Calculated properties

## alpha-gallium nitride, arsenic on the nitrogen site complexed with beryllium on the gallium site (As_N–Be_Ga), charge 0, spin 1/2, about Cs symmetry, nucleus: Ga with 4 N at 1.94 to 1.95 Å, 4.77 Å from the atom with the most spin, mean of 2 alike
DD-PBE0 on HSE06 geometries results
remark: the isotropic part lacks core polarization
isotropic ⁶⁹Ga hyperfine coupling a: 26.6 MHz
axial ⁶⁹Ga hyperfine coupling b (A∥ = a + 2b): 5.21 MHz